{"compound": "alpha-cristobalite SiO2 (101) surface carrying 4.9 × 10¹⁴ single silanols/cm²", "system": "band of the rock of CH3 bonded to Si (mixed with the antisymmetric Si-C stretch of CH3 bonded to Si; the 2nd highest in wavenumber of 3 such; 2 modes per cell) at the reacting site before the step O-SiMe3* + AlMe2(OiPr) → O-AlMe(OiPr)* + SiMe4 (earlier: SiMe3(NMe2) binds at O-H and loses NMe2 as HNMe2), 1.6 nm² cell", "method": "r2SCAN+rVV10", "remark": "such values missed their lab check in r2SCAN+rVV10", "harmonic wavenumber of the band's lowest mode [cm-1]": 758, "harmonic wavenumber of the band's highest mode [cm-1]": 767}